Relaxed structures from a DFT study of these cases:
- an O vacancy with added 2 H near the interface of amorphous HfO2 on amorphous SiO2
- an O vacancy near the interface of amorphous HfO2 on amorphous SiO2

They can include metastable forms and reference structures, such as a clean host or a free molecule. Learned potentials proposed many of the starting structures, and made any amorphous part.

A periodic cell (H2Hf40O149Si35, charge -1, net moment 1 μB), relaxed in r2SCAN:
226
Lattice="11 0 0 0 11 0 0 0 24.3671" pbc="T T T"
O 7 3.63 0.106
Si 7.971 2.319 0.223
Hf 8.041 7.307 0.203
Hf 3.318 10.745 0.214
O 1.236 3.222 0.58
O 0.791 8.721 0.597
O 7.001 1.197 0.941
Hf 4.322 7.586 0.901
O 9.299 2.736 1.09
Hf 10.58 4.558 1.167
O 1.638 0.272 1.254
O 6.242 7.99 1.253
Hf 10.833 10.392 1.44
O 8.721 5.731 1.452
O 9.015 8.646 1.462
Hf 7.26 10.031 1.524
O 3.465 9.266 1.848
O 3.987 0.866 1.854
O 9 0.098 2.017
Hf 2.258 2.084 2.1
O 0.623 5.832 2.272
O 3.422 6.674 2.45
O 4.162 3.343 2.502
Hf 5.65 1.915 2.683
O 0.146 1.333 2.946
O 5.821 10.757 2.934
O 7.364 2.976 2.955
O 0.205 9.114 3.049
Hf 9.228 1.847 3.155
O 9.806 4.05 3.249
Hf 7.907 4.929 3.204
Hf 1.605 7.546 3.242
O 1.54 3.426 3.424
O 7.542 9.125 3.369
Hf 9.348 8.286 3.503
Hf 3.708 10.405 3.507
O 5.985 5.495 3.581
Hf 4.03 5.068 3.662
O 2.541 0.961 3.915
Hf 0.403 4.933 4.325
O 8.333 6.63 4.332
O 8.18 0.557 4.404
O 10.915 7.049 4.442
O 2.787 8.708 4.449
O 5.404 1.663 4.627
O 2.225 5.929 4.597
Hf 6.653 10.12 4.883
Hf 1.097 1.934 5.001
O 9.968 2.255 5.222
O 4.662 10.177 5.239
O 3.874 3.854 5.27
O 7.574 4.371 5.422
O 9.307 9.048 5.428
O 6.16 8.187 5.482
O 4.516 6.278 5.551
Hf 6.57 6.233 5.666
O 0.319 0.121 5.806
O 1.272 3.77 5.896
O 10.14 5.184 6.018
Hf 9.235 0.273 6.12
Hf 4.134 8.354 6.14
Hf 4.49 2.213 6.315
Hf 9.909 7.213 6.263
Hf 2.72 5.146 6.544
O 2.484 1.589 6.59
Hf 8.982 3.596 6.559
O 7.31 10.598 6.735
O 8.082 6.711 7.066
O 8.384 1.781 7.155
O 0.507 8.014 7.163
O 3.182 6.998 7.447
O 2.796 9.713 7.358
Hf 0.828 10.028 7.384
O 4.907 0.561 7.529
O 5.969 2.889 7.556
O 3.497 3.684 7.848
O 5.096 8.743 7.923
O 9.825 10.403 7.905
O 1.199 5.523 7.962
O 5.841 5.787 8.088
Hf 6.785 0.965 8.213
O 0.04 2.905 8.337
Hf 1.927 2.216 8.424
O 8.723 4.138 8.523
Hf 1.744 7.327 8.83
O 1.01 0.405 8.864
Hf 4.034 10.338 8.937
Hf 7.837 6.027 8.967
Hf 5.099 4.04 9.175
O 9.842 6.463 9.245
Hf 10.973 4.576 9.394
Hf 4.926 7.353 9.361
O 3.412 1.333 9.512
O 8.445 1.171 9.633
H 1.882 3.896 9.573
O 0.522 8.87 9.582
O 6.131 10.47 9.613
O 3.231 8.489 9.689
Hf 10.147 0.01 9.834
O 7.001 7.633 9.783
O 3.737 5.804 9.929
O 6.027 2.26 10.008
O 6.814 4.705 10.216
Hf 7.986 3.028 10.397
O 1.096 6.154 10.525
O 9.171 9.359 10.671
Hf 10.422 7.685 10.838
O 4.016 3.642 10.938
O 9.613 4.082 10.953
Hf 7.127 9.364 10.952
H 0.843 3.64 11.065
O 10.698 1.312 11.203
O 5.184 8.353 11.295
O 3.925 10.617 11.25
Hf 4.296 1.693 11.391
Hf 2.525 4.898 11.48
O 8.928 6.723 11.854
Si 4.206 9.324 12.17
O 7.467 10.881 12.161
O 2.602 2.053 12.409
O 8.275 2.386 12.383
Hf 10.506 2.845 12.381
O 0.386 7.772 12.548
O 5.717 1.741 12.796
Si 7.23 1.229 12.986
O 3.428 5.859 12.989
O 7.25 8.247 12.984
O 2.947 8.698 12.975
O 0.95 4.324 13.204
Si 8.394 7.107 13.295
O 5.206 9.796 13.405
Si 1.915 1.529 13.778
O 0.342 1.797 13.867
O 2.202 10.956 13.92
O 7.749 5.877 14.134
Si 0.066 7.67 14.107
Si 6.145 8.708 14.132
O 9.678 4.151 14.334
Si 4.296 6.057 14.327
O 9.458 7.857 14.269
Si 2.341 9.426 14.308
O 5.333 7.335 14.366
O 7.591 0.954 14.549
O 5.075 4.644 14.577
Si 0.271 4.68 14.635
O 0.408 6.265 14.83
O 0.937 8.82 14.822
O 2.713 2.29 14.962
Si 8.382 4.792 15.156
O 7.039 9.422 15.285
O 3.367 9.279 15.553
O 7.208 3.824 15.729
O 3.464 6.303 15.722
Si 7.692 10.877 15.734
Si 5.583 3.924 15.94
O 0.649 3.977 16.029
O 4.934 2.468 16.254
O 9.222 10.892 16.304
Si 3.377 2.031 16.395
O 9.102 5.488 16.415
O 3.103 0.522 16.868
O 0.314 1.449 16.92
O 6.821 0.318 17.018
Si 3.354 9.95 17.019
Si 0.913 2.945 17.244
O 5.055 4.833 17.195
Si 4.211 6.232 17.168
O 5.361 7.351 17.393
Si 10.019 0.65 17.505
O 2.519 2.915 17.461
O 4.775 9.832 17.697
Si 8.949 5.722 18.002
O 2.36 9.122 17.99
Si 6.174 10.396 18.16
O 9.148 1.797 18.287
O 3.119 6.536 18.325
O 7.644 6.564 18.27
O 10.229 6.533 18.528
O 7.034 9.061 18.504
O 0.194 3.42 18.62
Si 6.452 7.548 18.576
O 10.4 10.566 18.649
O 8.737 4.324 18.77
Si 9.686 3.083 19.133
Si 2.601 7.912 19.053
O 5.969 0.274 19.478
O 1.222 7.604 19.769
Si 10.685 7.211 19.919
O 5.881 7.152 20.038
Si 9.882 10.18 20.143
O 3.638 8.396 20.214
O 9.86 8.569 20.253
O 8.397 10.745 20.415
Si 6.996 0.488 20.691
O 9.636 2.853 20.739
O 7.172 2.075 20.831
O 10.488 6.135 21.115
Si 4.711 7.542 21.092
O 10.86 10.873 21.227
Si 8.316 2.829 21.685
O 3.933 6.242 21.66
O 6.316 10.904 22.018
O 7.782 4.302 22.056
O 5.412 8.439 22.262
O 0.953 1.848 22.62
Si 0.393 0.311 22.687
O 5.179 4.2 22.683
Si 10.657 6.524 22.691
O 1 7.49 22.654
O 2.573 4.085 22.757
Si 3.85 5.122 22.858
Si 6.146 9.676 23.027
O 1.697 10.261 22.966
O 8.504 1.996 23.073
Si 6.655 4.599 23.202
O 9.394 7.368 23.169
Si 1.975 2.768 23.511
O 6.733 6.125 23.63
Si 1.568 8.664 23.577
O 10.798 5.263 23.696
O 3.17 8.595 23.837
O 7.514 9.294 23.8
O 10.418 0.008 23.906
O 3.131 1.75 24.02
O 3.886 5.919 24.25
O 5.264 10.215 24.287

A periodic cell (H2Hf40O149Si35), relaxed in r2SCAN:
226
Lattice="11 0 0 0 11 0 0 0 24.3671" pbc="T T T"
O 6.999 3.637 0.126
Si 7.968 2.322 0.226
Hf 8.028 7.315 0.189
Hf 3.315 10.735 0.213
O 1.211 3.228 0.585
O 0.804 8.71 0.627
O 6.993 1.204 0.948
Hf 4.323 7.578 0.897
O 9.297 2.74 1.1
Hf 10.58 4.559 1.159
O 1.648 0.254 1.277
O 6.237 7.994 1.263
O 8.712 5.75 1.475
O 9.009 8.641 1.467
Hf 7.249 10.03 1.52
Hf 10.828 10.395 1.464
O 3.991 0.856 1.861
O 3.458 9.255 1.856
O 8.979 0.095 2.015
Hf 2.255 2.074 2.08
O 0.633 5.801 2.302
O 4.137 3.339 2.504
O 3.419 6.674 2.457
Hf 5.645 1.914 2.679
O 5.825 10.755 2.939
O 0.122 1.247 2.957
O 7.363 2.966 2.979
O 0.19 9.081 3.054
Hf 9.222 1.827 3.155
O 9.794 4.061 3.241
Hf 7.886 4.926 3.196
Hf 1.606 7.563 3.233
O 1.461 3.365 3.423
O 7.542 9.123 3.378
Hf 9.321 8.245 3.487
Hf 3.718 10.403 3.497
O 5.975 5.48 3.597
Hf 4.018 5.066 3.655
O 2.545 0.958 3.913
Hf 0.37 4.884 4.349
O 8.323 6.612 4.321
O 8.195 0.544 4.42
O 10.911 7.018 4.439
O 2.774 8.691 4.445
O 5.399 1.652 4.622
O 2.175 5.901 4.577
Hf 6.65 10.11 4.89
Hf 1.115 1.872 5.024
O 10.008 2.279 5.201
O 4.658 10.164 5.234
O 3.869 3.844 5.263
O 7.591 4.375 5.434
O 9.334 9.019 5.41
O 4.484 6.26 5.542
O 6.148 8.164 5.481
Hf 6.548 6.215 5.701
O 0.331 0.098 5.859
O 1.265 3.771 5.862
O 10.164 5.19 6.038
Hf 9.25 0.243 6.13
Hf 4.122 8.353 6.146
Hf 4.495 2.203 6.313
Hf 9.917 7.213 6.281
O 2.482 1.591 6.601
Hf 8.994 3.585 6.572
Hf 2.744 5.127 6.554
O 7.322 10.579 6.736
O 8.399 1.766 7.134
O 8.09 6.729 7.061
O 0.53 7.962 7.164
O 3.178 6.989 7.429
O 2.8 9.726 7.362
O 4.918 0.556 7.521
O 5.976 2.887 7.54
Hf 0.823 9.969 7.451
O 3.497 3.674 7.836
O 5.099 8.731 7.919
O 9.812 10.378 7.924
O 1.234 5.473 7.965
O 5.859 5.789 8.041
Hf 6.791 0.965 8.207
O 0.036 2.89 8.317
Hf 1.919 2.184 8.448
O 8.717 4.132 8.521
O 0.991 0.394 8.902
Hf 1.793 7.261 8.872
Hf 4.057 10.332 8.942
Hf 7.854 6.034 8.96
Hf 5.101 4.047 9.159
O 9.863 6.449 9.216
Hf 10.972 4.553 9.402
Hf 4.942 7.351 9.371
O 3.421 1.326 9.507
O 0.564 8.814 9.548
O 8.437 1.21 9.622
H 1.882 3.842 9.593
O 6.153 10.469 9.602
O 3.255 8.487 9.685
Hf 10.114 0.056 9.85
O 7.018 7.637 9.772
O 3.715 5.813 9.887
O 6.02 2.267 9.995
O 6.801 4.727 10.201
Hf 7.966 3.048 10.418
O 1.097 6.103 10.54
O 9.195 9.369 10.662
Hf 10.431 7.684 10.823
O 4.046 3.661 10.922
O 9.6 4.096 10.949
Hf 7.144 9.363 10.957
H 0.814 3.625 11.072
O 10.667 1.337 11.222
O 3.947 10.628 11.243
O 5.2 8.362 11.286
Hf 4.309 1.708 11.386
Hf 2.509 4.843 11.523
O 8.925 6.736 11.827
O 7.489 10.902 12.135
Si 4.224 9.335 12.167
O 2.614 2.146 12.395
O 8.262 2.409 12.396
Hf 10.482 2.871 12.411
O 0.399 7.77 12.521
O 5.72 1.737 12.791
Si 7.234 1.23 12.99
O 3.429 5.846 12.984
O 7.259 8.256 12.975
O 2.96 8.71 12.96
O 0.952 4.348 13.203
Si 8.402 7.113 13.279
O 5.228 9.804 13.396
Si 1.939 1.567 13.76
O 0.363 1.814 13.853
O 2.252 10.993 13.85
O 7.76 5.884 14.118
Si 0.079 7.695 14.086
Si 6.155 8.71 14.133
O 9.47 7.868 14.24
O 9.691 4.171 14.326
Si 4.299 6.058 14.325
Si 2.35 9.464 14.279
O 5.335 7.338 14.351
O 7.597 0.942 14.545
O 5.081 4.647 14.572
Si 0.282 4.712 14.642
O 0.428 6.298 14.824
O 0.931 8.875 14.773
O 2.729 2.312 14.955
Si 8.386 4.804 15.151
O 7.051 9.417 15.287
O 3.359 9.307 15.534
O 7.215 3.833 15.721
O 3.466 6.31 15.715
Si 7.703 10.873 15.74
Si 5.588 3.931 15.939
O 0.657 3.999 16.027
O 4.94 2.475 16.257
O 9.232 10.897 16.308
Si 3.379 2.044 16.396
O 9.112 5.498 16.406
O 3.086 0.535 16.859
O 0.311 1.471 16.917
O 6.831 0.321 17.019
Si 3.348 9.963 17.008
Si 0.913 2.964 17.245
O 5.06 4.844 17.19
Si 4.205 6.237 17.167
O 5.343 7.365 17.402
Si 10.023 0.665 17.509
O 2.52 2.932 17.457
O 4.774 9.854 17.677
Si 8.946 5.734 17.995
O 2.365 9.121 17.977
O 7.638 6.577 18.244
Si 6.17 10.405 18.159
O 9.147 1.81 18.289
O 3.105 6.532 18.319
O 10.225 6.545 18.524
O 7.021 9.069 18.514
O 0.19 3.438 18.62
Si 6.445 7.553 18.575
O 10.407 10.587 18.659
O 8.732 4.34 18.767
Si 2.599 7.913 19.044
Si 9.682 3.098 19.131
O 5.963 0.286 19.476
O 1.221 7.619 19.769
Si 10.684 7.223 19.913
O 5.889 7.145 20.042
Si 9.877 10.189 20.145
O 3.642 8.389 20.205
O 9.854 8.577 20.251
O 8.393 10.757 20.417
Si 6.99 0.496 20.688
O 9.628 2.869 20.74
O 7.162 2.083 20.842
O 10.488 6.145 21.112
Si 4.712 7.538 21.087
O 10.85 10.866 21.248
Si 8.311 2.837 21.687
O 3.934 6.24 21.668
O 6.311 10.906 22.017
O 7.774 4.308 22.072
O 5.405 8.436 22.266
O 0.951 1.843 22.63
Si 0.386 0.307 22.7
O 5.169 4.191 22.702
Si 10.645 6.535 22.684
O 0.993 7.49 22.67
O 2.562 4.087 22.764
Si 3.843 5.121 22.861
Si 6.138 9.678 23.021
O 1.693 10.26 22.99
O 8.504 2.005 23.079
Si 6.645 4.596 23.214
O 9.381 7.379 23.161
Si 1.96 2.773 23.516
O 6.715 6.123 23.649
Si 1.564 8.659 23.595
O 10.77 5.279 23.707
O 3.17 8.594 23.844
O 7.505 9.296 23.804
O 10.423 0.009 23.933
O 3.107 1.766 24.073
O 3.872 5.913 24.259
O 5.262 10.217 24.29

A periodic cell (H2Hf40O149Si35, charge +2), relaxed in r2SCAN:
226
Lattice="11 0 0 0 11 0 0 0 24.3671" pbc="T T T"
O 7.025 3.637 0.139
Hf 8.034 7.346 0.12
Si 8.019 2.331 0.186
Hf 3.256 10.687 0.251
O 0.795 8.585 0.51
O 1.173 3.258 0.575
O 7.065 1.182 0.916
Hf 4.344 7.552 0.918
O 9.334 2.78 1.074
Hf 10.602 4.635 1.126
O 8.729 5.716 1.302
O 6.256 8.026 1.294
Hf 10.787 10.192 1.26
O 1.544 0.198 1.354
O 9.041 8.635 1.471
Hf 7.312 10.043 1.527
O 3.955 0.811 1.864
O 3.394 9.207 1.898
O 9.124 0.131 2.011
Hf 2.24 2.098 2.043
O 4.189 3.272 2.405
O 0.563 5.927 2.361
O 3.395 6.66 2.479
Hf 5.683 1.875 2.577
O 7.402 2.912 2.915
Hf 7.811 4.895 2.941
O 5.847 10.761 2.893
O 0.274 1.699 3.028
O 0.218 9.059 3.015
Hf 9.296 1.894 3.1
O 9.78 4.153 3.226
Hf 1.661 7.601 3.259
O 1.792 3.662 3.391
O 5.866 5.419 3.402
O 7.663 9.253 3.417
Hf 9.38 8.27 3.547
Hf 3.687 10.434 3.496
Hf 3.841 4.927 3.552
O 2.609 1.062 3.943
O 8.226 6.615 4.012
O 8.273 0.621 4.424
Hf 0.328 5.014 4.363
O 2.735 8.774 4.515
O 5.509 1.661 4.575
O 2.169 5.997 4.637
O 10.886 7.074 4.609
Hf 1.141 2.049 4.949
Hf 6.677 10.233 4.864
O 9.974 2.406 5.237
O 7.467 4.403 5.248
O 4.683 10.232 5.193
O 3.92 3.908 5.323
Hf 6.544 6.314 5.305
O 6.179 8.28 5.382
O 9.363 8.982 5.531
O 0.317 0.223 5.612
O 4.527 6.328 5.566
O 1.266 3.886 5.845
Hf 9.268 0.39 6.143
O 10.096 5.232 6.104
Hf 4.19 8.398 6.134
Hf 4.544 2.197 6.197
Hf 8.822 3.683 6.427
Hf 9.891 7.256 6.496
O 2.517 1.643 6.553
Hf 2.794 5.217 6.569
O 7.386 10.664 6.744
O 7.89 6.636 6.92
Hf 1.014 10.049 7.039
O 2.941 9.79 7.124
O 8.429 1.858 7.237
O 0.566 8.087 7.282
O 4.93 0.612 7.483
O 5.956 2.915 7.528
O 3.192 7.047 7.51
O 5.105 8.815 7.926
O 10.095 10.525 7.882
O 3.407 3.757 7.973
O 1.24 5.503 7.992
Hf 6.75 0.979 8.243
O 0.161 2.872 8.328
Hf 1.997 2.175 8.396
O 8.771 4.25 8.431
O 5.602 5.753 8.373
O 1.471 0.168 8.7
H 9.148 1.639 8.885
Hf 7.654 6.058 8.872
Hf 3.918 10.45 8.877
O 9.705 6.62 8.958
Hf 1.759 7.301 8.98
Hf 10.747 4.654 9.114
Hf 5.128 3.904 9.198
Hf 4.835 7.471 9.359
O 3.557 1.527 9.526
O 8.642 1.263 9.637
O 3.138 8.71 9.581
O 6.134 10.536 9.591
O 6.927 7.668 9.75
O 0.516 8.799 9.845
Hf 10.524 10.57 9.823
O 6.113 2.245 10.043
O 3.313 6.228 10.101
O 6.887 4.678 10.236
H 1.409 3.592 10.504
O 0.769 6.039 10.473
Hf 7.983 3.057 10.654
O 9.114 9.293 10.651
O 9.904 3.769 10.845
Hf 10.272 7.511 10.882
O 0.114 1.02 10.968
O 3.959 3.815 10.975
Hf 7.079 9.406 10.966
O 5.1 8.463 11.248
O 3.868 10.736 11.288
Hf 4.158 1.788 11.485
Hf 2.524 5.164 11.603
O 8.773 6.57 11.814
Hf 0.224 2.669 11.975
O 7.364 10.95 12.136
Si 4.161 9.419 12.19
O 2.351 2.051 12.397
O 7.976 2.463 12.484
O 0.339 7.621 12.51
O 5.506 1.693 12.885
O 2.887 8.752 12.929
O 0.984 4.391 13.048
O 7.187 8.224 12.951
Si 7.052 1.233 13.061
O 3.436 5.962 13.127
Si 8.274 7.018 13.273
O 5.183 9.804 13.424
O 0.269 1.883 13.791
Si 1.827 1.483 13.881
O 2.032 10.919 13.92
O 7.62 5.824 14.126
Si 0.009 7.573 14.082
O 9.399 7.748 14.185
Si 6.134 8.721 14.159
O 9.63 4.213 14.297
Si 2.25 9.387 14.301
Si 0.215 4.62 14.524
Si 4.312 6.085 14.481
O 5.33 7.368 14.466
O 7.441 0.936 14.591
O 5.049 4.646 14.661
O 0.426 6.194 14.785
O 0.845 8.761 14.764
O 2.761 2.214 14.941
Si 8.349 4.786 15.153
O 7.067 9.413 15.28
O 3.281 9.271 15.526
O 7.207 3.796 15.759
Si 7.708 10.865 15.755
O 0.679 3.886 15.875
O 3.477 6.31 15.86
Si 5.593 3.899 16.008
O 9.273 10.916 16.195
O 4.947 2.43 16.273
Si 3.395 1.996 16.42
O 9.038 5.558 16.385
O 3.083 0.497 16.894
O 0.345 1.431 16.868
Si 3.375 9.923 17.003
O 6.949 0.28 17.108
Si 0.913 2.943 17.172
O 5.069 4.782 17.28
Si 4.218 6.177 17.308
Si 10.036 0.644 17.442
O 2.518 2.928 17.413
O 5.349 7.307 17.541
O 4.864 9.834 17.516
Si 8.951 5.734 17.983
O 2.455 9.077 18.016
O 9.175 1.789 18.233
Si 6.188 10.37 18.185
O 7.683 6.583 18.369
O 0.186 3.447 18.529
O 3.115 6.464 18.456
O 10.266 6.518 18.476
O 7 9.041 18.629
O 10.372 10.538 18.579
O 8.732 4.316 18.71
Si 6.463 7.517 18.694
Si 9.691 3.086 19.067
Si 2.62 7.885 19.109
O 5.921 0.258 19.491
O 1.202 7.659 19.776
Si 10.672 7.222 19.866
Si 9.864 10.172 20.078
O 5.91 7.097 20.158
O 9.815 8.562 20.205
O 3.653 8.373 20.278
O 8.406 10.784 20.404
Si 6.983 0.496 20.674
O 9.634 2.867 20.684
O 7.157 2.086 20.827
O 10.456 6.14 21.067
O 10.906 10.835 21.143
Si 4.719 7.523 21.162
Si 8.324 2.842 21.639
O 3.927 6.242 21.757
O 6.326 10.92 22.025
O 7.787 4.306 22.067
O 5.413 8.436 22.336
Si 0.408 0.269 22.602
O 0.956 1.814 22.61
Si 10.667 6.542 22.621
O 1.039 7.464 22.551
O 5.181 4.169 22.733
O 2.577 4.058 22.791
Si 3.855 5.092 22.91
O 8.544 2.022 23.046
Si 6.116 9.717 23.042
O 1.72 10.23 22.966
O 9.426 7.41 23.142
Si 6.663 4.591 23.208
Si 1.924 2.764 23.518
Si 1.608 8.601 23.501
O 6.719 6.124 23.645
O 10.829 5.315 23.675
O 7.495 9.342 23.834
O 10.406 10.927 23.799
O 3.19 8.554 23.86
O 3.018 1.749 24.175
O 3.897 5.862 24.331
O 5.21 10.256 24.29

A periodic cell (H2Hf40O149Si35, charge +2), relaxed in r2SCAN:
226
Lattice="11 0 0 0 11 0 0 0 24.3671" pbc="T T T"
O 7.03 3.66 0.116
Hf 8.03 7.355 0.094
Si 8.011 2.348 0.174
Hf 3.261 10.698 0.246
O 0.789 8.605 0.477
O 1.179 3.266 0.573
O 7.053 1.206 0.913
Hf 4.339 7.557 0.923
O 9.33 2.792 1.059
Hf 10.599 4.644 1.11
Hf 10.786 10.214 1.227
O 1.545 0.213 1.322
O 8.726 5.753 1.319
O 6.253 8.024 1.273
O 9.037 8.666 1.423
Hf 7.297 10.059 1.496
O 3.951 0.819 1.865
O 3.376 9.211 1.899
O 9.116 0.142 1.978
Hf 2.235 2.095 2.04
O 0.601 5.903 2.333
O 4.193 3.284 2.419
O 3.403 6.663 2.49
Hf 5.681 1.887 2.594
O 7.396 2.943 2.907
O 5.826 10.764 2.888
O 0.274 1.679 3.014
Hf 7.818 4.921 2.968
O 0.224 9.072 2.972
Hf 9.298 1.904 3.074
O 9.786 4.163 3.206
Hf 1.658 7.611 3.25
O 1.789 3.634 3.417
O 5.87 5.453 3.43
O 7.64 9.251 3.372
Hf 9.369 8.279 3.466
Hf 3.682 10.432 3.502
Hf 3.859 4.935 3.57
O 2.595 1.044 3.93
O 8.243 6.639 4.054
Hf 0.356 4.999 4.339
O 8.254 0.632 4.38
O 10.898 7.083 4.522
O 2.728 8.77 4.522
O 5.513 1.662 4.591
O 2.181 5.983 4.647
Hf 6.656 10.237 4.832
Hf 1.151 2.029 4.953
O 10.005 2.403 5.191
O 4.657 10.248 5.22
O 3.952 3.911 5.337
O 7.474 4.425 5.252
Hf 6.538 6.337 5.337
O 6.146 8.294 5.362
O 9.357 9.015 5.42
O 4.528 6.338 5.617
O 0.344 0.21 5.666
O 1.28 3.864 5.877
O 10.112 5.255 6.024
Hf 9.276 0.369 6.084
Hf 4.592 2.202 6.248
Hf 4.149 8.41 6.154
Hf 8.855 3.689 6.397
Hf 9.866 7.282 6.365
O 2.561 1.647 6.562
Hf 2.798 5.194 6.583
O 7.367 10.683 6.698
O 7.91 6.676 6.938
Hf 0.932 10.02 7.137
O 8.518 1.849 7.211
O 0.52 7.996 7.244
O 2.886 9.809 7.253
O 4.971 0.627 7.537
O 3.113 7.049 7.484
O 6.057 2.896 7.559
O 9.92 10.349 7.788
O 5.109 8.742 7.932
O 3.485 3.712 7.955
O 1.265 5.394 8.096
Hf 6.877 0.948 8.243
O 0.024 2.882 8.248
O 8.85 4.314 8.342
Hf 2.007 2.181 8.377
H 10.275 2.294 8.441
O 5.614 5.745 8.398
O 1.084 0.38 8.617
Hf 7.672 6.03 8.881
Hf 4.082 10.401 8.927
Hf 1.746 7.343 8.985
O 9.689 6.592 9.123
Hf 5.19 3.88 9.204
Hf 10.718 4.771 9.229
Hf 4.846 7.427 9.41
O 3.411 1.389 9.517
O 3.151 8.69 9.618
O 6.151 10.455 9.57
O 8.54 1.109 9.665
O 0.442 8.88 9.714
Hf 10.26 10.706 9.748
O 6.922 7.606 9.822
O 6.01 2.165 10.102
O 3.317 6.205 10.087
O 6.978 4.534 10.152
H 1.363 3.59 10.419
O 0.793 6.117 10.55
Hf 8.012 2.837 10.642
O 9.069 9.312 10.701
O 9.882 3.699 10.83
O 3.942 3.779 10.929
Hf 10.3 7.633 10.926
O 0.004 1.014 10.995
Hf 7.063 9.375 11.015
O 5.098 8.416 11.299
O 3.943 10.706 11.304
Hf 4.186 1.766 11.459
Hf 2.541 5.152 11.595
O 8.858 6.613 11.892
Hf 0.23 2.641 11.989
Si 4.174 9.394 12.234
O 7.264 10.92 12.189
O 2.348 2.033 12.368
O 7.947 2.405 12.513
O 0.333 7.818 12.557
O 5.452 1.702 12.934
O 1.001 4.393 13.017
O 7.206 8.222 13.003
O 2.892 8.739 12.963
Si 6.99 1.213 13.11
O 3.476 5.948 13.098
Si 8.32 7.043 13.336
O 5.18 9.78 13.475
O 0.296 1.879 13.808
Si 1.857 1.481 13.874
O 2.057 10.916 13.927
Si 0.019 7.64 14.124
O 7.657 5.844 14.178
Si 6.142 8.706 14.206
O 9.648 4.201 14.265
O 9.412 7.791 14.277
Si 2.273 9.391 14.337
Si 0.228 4.636 14.49
Si 4.325 6.067 14.472
O 5.345 7.345 14.495
O 7.378 0.926 14.64
O 5.064 4.63 14.655
O 0.44 6.211 14.719
O 2.794 2.221 14.925
O 0.887 8.77 14.864
Si 8.383 4.762 15.158
O 7.064 9.402 15.335
O 3.33 9.288 15.54
O 7.222 3.794 15.767
O 0.709 3.914 15.842
O 3.454 6.285 15.829
Si 7.704 10.86 15.793
Si 5.606 3.902 16.012
O 9.28 10.95 16.183
O 4.956 2.437 16.295
Si 3.399 2.009 16.417
O 9.127 5.468 16.398
O 3.066 0.513 16.895
O 0.344 1.468 16.861
Si 3.381 9.944 17.016
O 6.99 0.268 17.171
Si 0.915 2.981 17.151
O 5.074 4.807 17.268
Si 4.178 6.175 17.288
Si 10.033 0.684 17.434
O 2.519 2.953 17.397
O 4.862 9.882 17.548
O 5.262 7.346 17.551
Si 8.935 5.742 17.973
O 2.451 9.081 18.003
O 9.177 1.838 18.22
O 7.608 6.566 18.197
Si 6.194 10.369 18.23
O 3.054 6.441 18.422
O 0.178 3.505 18.498
O 10.205 6.587 18.477
O 10.355 10.573 18.57
Si 6.428 7.499 18.663
O 6.976 9.02 18.663
O 8.725 4.364 18.777
Si 9.698 3.124 19.068
Si 2.608 7.875 19.083
O 5.917 0.257 19.532
O 1.191 7.678 19.764
Si 10.657 7.258 19.866
O 5.922 7.042 20.137
Si 9.868 10.209 20.076
O 3.67 8.347 20.231
O 9.817 8.602 20.223
O 8.409 10.811 20.417
Si 6.989 0.527 20.695
O 9.661 2.871 20.683
O 7.17 2.117 20.813
O 10.45 6.161 21.055
Si 4.735 7.516 21.132
O 10.928 10.875 21.118
Si 8.345 2.859 21.63
O 3.932 6.259 21.759
O 7.811 4.325 22.052
O 6.337 10.975 22.059
O 5.423 8.473 22.273
O 1.055 7.466 22.535
Si 0.428 0.291 22.581
O 0.978 1.833 22.6
Si 10.674 6.554 22.609
O 5.192 4.18 22.707
O 2.588 4.075 22.794
Si 3.869 5.104 22.906
O 1.736 10.243 22.942
O 8.543 2.034 23.037
Si 6.114 9.732 23.024
O 9.439 7.426 23.135
Si 6.673 4.605 23.18
Si 1.939 2.778 23.518
Si 1.618 8.613 23.479
O 6.725 6.143 23.602
O 10.825 5.321 23.658
O 7.492 9.345 23.81
O 10.416 10.948 23.767
O 3.197 8.561 23.852
O 3.034 1.763 24.171
O 3.919 5.866 24.331
O 5.218 10.248 24.294
